Calculated properties

| Crystal | Case | Theory | Distance from Hf to its nearest bonded O neighbour [angstrom] | d_max(Hf–O) [angstrom] | r(Hf_surf–C_ads) [angstrom] |
|---|---|---|---|---|---|
| clean monoclinic HfO2(-111) slab | surface Hf atom (bonded to 6 O, and to C of the adsorbate; 0.8 Å below the adsorbate-free surface's top heavy atom) beside intact adsorbed AlMe3, coverage = 0.76/nm2 | r²SCAN+rVV10 | 2.08 | 2.26 | 2.52 |